| formula | symmetry | system | method | remark | result |
|---|---|---|---|---|---|
| amorphous Al2O3 surface with OH at an areal density of 7.2 nm⁻² | - | Al atom (bonded to 3 Cl, and to O of the surface) of intact adsorbed AlCl3, adsorbate coverage of 0.90 per nm² | HSE06 ΔSCF on r²SCAN+rVV10 geometries | its lab check passed, but had no case like this; one small patch, and a learned potential made the glass; the surface is metastable, as it has a lower form; a bond of the surface opens | Al 2p3/2 core-level shift with respect to the substrate line 0.84 eV |
| Σ51 (117)[1-10] symmetric tilt grain boundary in fcc Al | - | - | PBEsol + Landauer transport | the same calculation in r2SCAN missed its lab check | specific resistance 0.273 fΩ m²; average reflection probability R 29.5 %; ballistic Landauer conductance per unit area 1.081 ×10¹⁵ S/m² |
| Cu2O | Pn-3m, cubic | lithium atom occupying a copper lattice site, μi = μi(pure element) for every species | rev-vdW-DF2 with HSE06 band edges | not checked against measurements | formation energy with the Fermi level at midgap -2.16 eV; preferred defect charge q with the electron chemical potential at mid-gap 0.00 e |
| α-cristobalite SiO2(101) with 4.9 single silanols per nm² | - | etch step (*O)3ZrF + HF(g) + H2O(g) → (*O)2ZrF2···*OH + H2O(g) (HF adding across the Zr-O back bond, with H2O as the proton's relay; Zr in place of the reacting Si atom), 1.63 nm² cell | rev-vdW-DF2//r²SCAN+rVV10 | r2SCAN+rVV10 missed its lab check on barriers; a better way to the gas may need less; a lower path may exist; no saddle was found | overall activation energy (maximum energy rise from any state to any later state, desorption included) 0.80 eV |
| Co substituting for Ru at the metastable form of the coincidence interface of RuAl(110) with O-terminated α-quartz SiO2(0001) | - | one solute atom per 1.26 nm², with SiO2 strained 1.1% and -1% to fit a 10:6 surface-cell match at 0° rotation | DFT (PBEsol) | not checked against measurements; an idealized interface, with no sites tried inside the SiO2; the partner has distorted; the clean interface may be only metastable; the interface was relaxed in a higher electronic state; the solute relaxes over 1 Å off that site | minimum segregation energy over all sites, relative to a substitutional site in bulk RuAl (negative if bound) -0.56 eV |
| Si3N4 on the polar faces of Al0.25Ga0.75N | - | Si atom (bonded to 4 N at 1.71 to 1.78 Å; 5.9 Å from the defect's centre; 5.0 Å into the amorphous Si3N4 from the interface at the N face (000-1) of Al0.25Ga0.75N) at interstitial H (charge +1; 1.5 Å into the amorphous Si3N4 from the interface at the metal face (0001) of Al0.25Ga0.75N) in a stack | r²SCAN ΔSCF on HSE06 geometries | atoms' shifts narrowly missed their lab check; one small model of the interface; the frozen core made Si's shifts 12% too large in test molecules | EB(Si 2p, with defect) − EB(Si 2p, same atom without defect) 0.23 eV |
| amorphous InGaZnO4 of low density (4.75 g/cm³) | - | hydroxyl's O at interstitial H (charge -1; with two electrons trapped on metals) | LAK on r²SCAN geometries | such values missed their lab check; a learned potential made the glass; some sites may ionize in a larger cell; some sites include a lasting rearrangement of the glass; most sites are probably less stable than at charge +1 | unsigned ¹⁷O QCC (C_Q), avg. of 32 sites 6.23 MHz; minimum magnitude of the ¹⁷O quadrupolar coupling constant C_Q over 32 sites 4.38 MHz; ¹⁷O C_Q magnitude (max of 32 sites) 7.91 MHz; SD (1σ) of abs(C_Q) for ¹⁷O over 32 sites 0.85 MHz; ¹⁷O C_Q magnitude (mean of the 4 sites with 2 In and 1 Zn neighbors) 6.68 MHz; ¹⁷O C_Q magnitude (mean of the 6 sites with 1 In and 1 Ga neighbors) 6.06 MHz |
| HfO2:Te (3.12 cat%) in the monoclinic P21/c phase | - | cell and ions relaxed to zero stress, single Hf31TeO64 SQS cell | hybrid DFT (HSE06) | not checked against measurements | ⟨ε∞⟩ 4.32 |
| Se_Pd in a penta-PdSe2 single layer without substrate | - | - | dielectric-dependent range-separated hybrid r²SCAN | - | favored charge state with the Fermi energy at the gap centre 0.00 e; highest stable charge state 1 e; lower end of the range of stable charges -1 e |
| Sn at an Ta site in a-Ta50N32O18 | - | averaged over the different sites | PBEsol on r²SCAN geometries | not checked against measurements; a learned potential made the glass; only 2 sites gave a value; sites were chosen for an easy hop of the host's atom | activation barrier for a jump into an adjacent vacant Ta site 1.05 eV; difference in vacancy-mediated diffusion activation energy from Ta self-diffusion, taken as barrier difference less vacancy binding energy -0.81 eV |
| non-crystalline In-Ga oxide of metal composition In:Ga = 1:2 | - | O vacancy holding one H (charge 0; as H on metal; the missing O was bonded to 1 In and 3 Ga; nearest metals Ga at 2.1 Å, In at 2.1 Å, Ga at 2.3 Å, Ga at 2.4 Å and Ga at 3.3 Å) | LAK on r²SCAN geometries | not checked against measurements; a learned potential made the glass; this form is never the stable one in HSE06 | overall ESR hyperfine broadening from In, Ga and H nuclei (standard deviation σ) 740.8 mT; standard deviation of the complete electron paramagnetic resonance line shape from hyperfine coupling to all indium, gallium and hydrogen nuclei but the single largest contributor 30.1 mT; effective fraction of the ~180-atom cell over which the spin is delocalised (participation ratio) 0.027 |
| aqueous cleavage of the Si-H bond of Si(NH2)3-H (a cluster model of hydrogen-rich nitride or polysilazane) by water | - | associative mechanism, in pure water, 3 extra water molecules treated explicitly | DLPNO-CCSD(T)/CBS//B3LYP-D4 plus ωB97M-V/SMD solvation | this method missed its lab check | relative Gibbs energy of the pre-reactive complex (25 °C, separated reactants as zero) 16.0 kJ mol⁻¹; Gibbs free energy of the first transition state (Si-O bond formation and H transfer) relative to the separated reactants at 25 °C 81.0 kJ mol⁻¹; ΔG(INT1, adduct) at 25 °C relative to separated reactants -9.8 kJ mol⁻¹; free energy of the second transition state (Si-O bond formation with 2 hydrogen transfers) with respect to the isolated reactants at 25 °C 67.6 kJ mol⁻¹; ΔG of the second intermediate vs. separated reactants (adduct, 25 °C) -14.8 kJ mol⁻¹; free energy of the third transition state (Si-H bond breaking) with respect to the isolated reactants at 25 °C 64.4 kJ mol⁻¹ |
| thermal atomic layer deposition of iridium from [Ir(C2H4)2(acac)] and NH3 on the Ir(111) surface | - | doses: 10 Pa for 2 s then 100 Pa for 10 s, with 5 s purges, acac: acetylacetonate | a mean-field microkinetic model on optB88-vdW//rev-vdW-DF2 (worse than guessing on published processes) | this model missed its lab check; the model has no sink for the precursor's carbon, so any that stays limits growth; no growth of Ir, with solid C favoured; that may be false, as this functional puts deposition too far uphill; not yet steady | net Ir GPC at 100 °C 0.0099 atoms/nm² |
| carbon-doped oxide (SiCOH) with two CH3 for every three Si (amorphous Si27C18O45H54 model) | - | one H2O molecule, static geometry at the minimum-energy site of one simulation cell, centre 2.63 Å from the closest atom of the guest-free glass, closest contact H···O = 2.05 Å | r²SCAN+rVV10 | the glass is a bond-switching model | highest harmonic frequency of the guest (host atoms fixed) 3770 1/cm; 2nd highest guest harmonic frequency in the frozen-host approximation 3690 1/cm; 3rd highest harmonic normal-mode frequency of the gas species with the glass network fixed 1640 1/cm; 4th highest harmonic frequency of the guest (host atoms fixed) 480 1/cm; 5th highest harmonic frequency of the guest (host atoms fixed) 440 1/cm; 6th highest harmonic frequency of the guest (host atoms fixed) 350 1/cm |
| CHOH adsorbed on Mo(110) with an Cl precoverage of 5.3 nm⁻² | - | in-plane cell area 1.12 nm² | r²SCAN+rVV10//rev-vdW-DF2 | the same calculation in rev-vdW-DF2 missed its lab check on clean surfaces; an adsorbed state may be short-lived | adsorption energy difference from the bare surface (positive if weaker) 0.45 eV |
| one added water molecule (whole or as two hydroxyls) in amorphous In-Ga oxide (In:Ga = 1:1) | - | at a site beside a void where it rests at charge 0 as two hydroxyls, with O bonded to Ga at 1.86 Å, In at 2.14 Å, and O bonded to Ga at 2.01 Å, In at 2.41 Å, In at 2.60 Å, Fermi level at the conduction band minimum, against water vapour | DFT (r2SCAN) | a learned potential made the glass; not checked against measurements, and a related check on crystals missed; without dispersion; one site in one model | defect formation energy E^f[X^q] for q = 0 -0.73 eV |